{"compound": "CrSeBr", "space_group": "Pmmn", "method": "r2SCAN+rVV10 fit to orders, Monte Carlo", "ordering temperature from exchange parameters fitted to different magnetic orderings [K]": 195}
{"compound": "Cr2Se2IBr", "space_group": "No. 25", "method": "r2SCAN+rVV10 fit to orders, Monte Carlo", "remark": "from a model that lacks a coupling along its rows", "ordering temperature from exchange parameters fitted to different magnetic orderings [K]": 209}
{"compound": "CrTeI", "space_group": "Pmmn", "method": "r2SCAN+rVV10 fit to orders, Monte Carlo", "ordering temperature from exchange parameters fitted to different magnetic orderings [K]": 254}
{"compound": "VOBr", "space_group": "Pmmn", "method": "r2SCAN+rVV10 fit to orders, Monte Carlo", "ordering temperature from exchange parameters fitted to different magnetic orderings [K]": 26}